Q: What does transition-state theory on rev-vdW-DF2//r²SCAN+rVV10 give for trimethylaluminium adsorbed on a full inhibitor layer of butanethiol (bound by BuSH → C4H9S* + ½ H2; 5.7 per nm²), less one molecule per cell, on pristine Ru(0001) (at a gas pressure of 10 Pa, in a 1.57 nm² simulation cell) (remark: not checked against measurements; with estimated vibrations)?
A: The log10 of the equilibrium fractional coverage of the molecular (non-dissociated) precursor state at 250 °C, ignoring its reactions is -9.0.

Q: What does transition-state theory on rev-vdW-DF2//r²SCAN+rVV10 give for Mo(CO)6 adsorbed on a full inhibitor layer of bis(dimethylamino)dimethylsilane (bound by SiMe2(NMe2)2 → SiC6H17N2* + ½ H2; 2.0 per nm²), less one molecule per cell, on bare Mo(110) (1.54 nm² cell, gas at 10 Pa) (remark: not checked against measurements; with estimated vibrations)?
A: The log10 of the equilibrium fractional coverage of the molecular (non-dissociated) precursor state at 250 °C, ignoring its reactions is -10.5.

Q: What does transition-state theory on HSE06-D3(BJ)//r²SCAN+rVV10 give for bis(ethylbenzene)molybdenum adsorbed on amorphous SiO2 film surface with an areal OH density of 4.1/nm² (at a gas pressure of 10 Pa, in a 1.45 nm² simulation cell) (remark: not checked against measurements; one patch of a glass that a learned potential made; the slab has a lower form)?
A: The log10 of the equilibrium fractional coverage of the molecular (non-dissociated) precursor state at 250 °C, ignoring its reactions is -3.0.

Q: What does transition-state theory on HSE06-D3(BJ)//r²SCAN+rVV10 give for tetrakis(ethylmethylamido)hafnium adsorbed on a full inhibitor layer of butanethiol (bound by BuSH + OH* → C4H9S* + H2O; 3.3 per nm²) on amorphous HfO2 with 6.7 OH per nm² (1.19 nm² cell, gas at 10 Pa) (remark: not checked against measurements; one patch of a glass that a learned potential made; with estimated vibrations)?
A: The log10 of the equilibrium fractional coverage of the molecular (non-dissociated) precursor state at 250 °C, ignoring its reactions is -8.8.